DFT results

With DFT (PBEsol), we obtain for a neutral missing iridium atom in TiV₂Ir (space group F-43m) (32-atom supercell, referenced to the pure elements) a ΔEf of 5.14 eV.